crystal	space group	method	enthalpy of formation [eV atom⁻¹]
In1 Pt1 Ti6	Pm-3	r2SCAN	-0.41
ZnBeI4	I222	r2SCAN+rVV10	-0.64
AgZnGa2	P4/mmm	r2SCAN	0.11
Al1 As1 Ba2 Se5	Pnma	r2SCAN+rVV10	-1.48